Calculated properties

- interstitial oxygen at an asymmetric 86° grain boundary in hexagonal close-packed ruthenium, boundary planes (8 9̄ 1 5)/(4 3̄ 1̄ 1̄5), site ranked 58 of 143 from the most stable by a learned potential, 0.97 solute atoms per nm²: PBEsol + Landauer transport (remark: the same calculation in r2SCAN missed its lab check on pure metals' clean boundaries) specific resistance added to the clean boundary's 0.056 fΩ m², specific resistance 0.872 fΩ m², mean electron reflection probability (incident from the (8 -9 1 5) grain) 55.9 %, mean electron reflection probability (incident from the (4 -3 -1 -15) grain) 61.6 %, Landauer conductance per area 0.6736 ×10¹⁵ S/m²
- Mg solute at the Cu Σ5(210)[001] STGB (fcc), substituting for Cu, 1.17 solute atoms per nm²: r2SCAN + Landauer transport (remark: this method missed its lab check on pure metals' clean boundaries; may not be converged) specific resistance added to the clean boundary's 0.011 fΩ m², specific resistance 0.152 fΩ m², mean electron reflection probability 15.0 %, Landauer conductance per area 0.9838 ×10¹⁵ S/m²
- N_i at the Σ3 (112)[11̄0] STGB in CsCl-type NiAl, 4.98 solute atoms per nm²: LAK + Landauer transport (remark: the same calculation in r2SCAN missed its lab check on pure metals' clean boundaries) specific resistance added to the clean boundary's 0.646 fΩ m², specific resistance 0.951 fΩ m², mean electron reflection probability 49.8 %, Landauer conductance per area 0.5238 ×10¹⁵ S/m²
- asymmetric Σ75 CSL boundary (3 4̄ 0)/(2 1̄1 10) (52.2°) with Cl solute atoms in BCC Mo, lowest arrangement found, 1.34 solute atoms per nm²: LAK + Landauer transport (remark: the same calculation in r2SCAN missed its lab check on pure metals' clean boundaries; the solute changed the boundary's structure; a lower structure may exist) specific resistance added to the clean boundary's 0.056 fΩ m², specific resistance 1.05 fΩ m², mean electron reflection probability (incident from the (3 -4 0) grain) 54.9 %, mean electron reflection probability (incident from the (2 -11 10) grain) 54.2 %, Landauer conductance per area 0.5169 ×10¹⁵ S/m²
- W occupying Mo sites at a symmetric tilt boundary in C11b MoSi₂ (boundary plane (112), tilt axis [11̄0]), 4.89 solute atoms per nm²: PBEsol + Landauer transport (remark: the same calculation in r2SCAN missed its lab check on pure metals' clean boundaries; the solute hardly binds there; the solute's site lies off the boundary plane; may not be converged; sensitive to the cell, as the crystal has few channels) specific resistance added to the clean boundary's -0.1 fΩ m², specific resistance 13.7 fΩ m², mean electron reflection probability 66.4 %, Landauer conductance per area 0.04861 ×10¹⁵ S/m²
- Mg substituting for Al at the Σ5 (210)[001] symmetric tilt grain boundary in L12 Al3Sc, 0.89 solute atoms per nm²: LAK + Landauer transport (remark: the same calculation in r2SCAN missed its lab check on pure metals' clean boundaries; may not be converged) specific resistance added to the clean boundary's 0.11 fΩ m², specific resistance 1.67 fΩ m², mean electron reflection probability 49.0 %, Landauer conductance per area 0.2932 ×10¹⁵ S/m²
- Al at the Σ5 (210)[001] symmetric tilt grain boundary in fcc Ir, substituting for Ir, 1.21 solute atoms per nm²: LAK + Landauer transport (remark: the same calculation in r2SCAN missed its lab check on pure metals' clean boundaries; may not be converged) specific resistance added to the clean boundary's 0.122 fΩ m², specific resistance 0.607 fΩ m², mean electron reflection probability 55.1 %, Landauer conductance per area 0.9075 ×10¹⁵ S/m²
- oxygen at the Σ3 (111) coherent twin boundary with a [11̄0] tilt axis in fcc rhodium, interstitial, 1.33 solute atoms per nm²: PBEsol + Landauer transport (remark: the same calculation in r2SCAN missed its lab check on pure metals' clean boundaries; the solute hardly binds there; the solute's site lies off the boundary plane; may not be converged) specific resistance added to the clean boundary's 0.0769 fΩ m², specific resistance 0.155 fΩ m², mean electron reflection probability 25.4 %, Landauer conductance per area 1.642 ×10¹⁵ S/m²
- CsCl-type RuAl Σ3 (112)[11̄0] symmetric tilt boundary with Mo replacing Al, 2.29 solute atoms per nm²: r2SCAN + Landauer transport (remark: this method missed its lab check on pure metals' clean boundaries; may not be converged) specific resistance added to the clean boundary's 0.165 fΩ m², specific resistance 0.820 fΩ m², mean electron reflection probability 52.9 %, Landauer conductance per area 0.6447 ×10¹⁵ S/m²
- Cu solute at the fcc Al Σ7 (321)[1̄11] STGB, substituting for Al, 0.84 solute atoms per nm²: PBEsol + Landauer transport (remark: the same calculation in r2SCAN missed its lab check on pure metals' clean boundaries; may not be converged) specific resistance added to the clean boundary's 0.008 fΩ m², specific resistance 0.333 fΩ m², mean electron reflection probability 33.0 %, Landauer conductance per area 0.9903 ×10¹⁵ S/m²